Simulation summary

Compound  Symmetry  System  Theory  Result
Al1 As4 Ga4 In3 Sb4  Cm, no. 8  -  DFT (PBEsol)  calculated band gap 0.00 eV
NbNiSi  Pnma  (001) surface, 10.5 Å film  vdW-DF-cx  work function 3.95 eV
In3 Sc12 Sn1  P4/mmm, no. 123  Pb dopant on an In site (site 1 of 2), substituted fraction x = 1/6  r2SCAN meta-GGA  lattice constant a 4.525 Å; lattice constant c 18.10 Å; mean distance from the doped site to its 12 nearest neighbours 3.219 Å; change in volume per atom 0.231 %
Mg3 Zr2  R-3m, no. 166  (10-11)-oriented surface, 11.0 Å thick film  HSE12s  work function 3.70 eV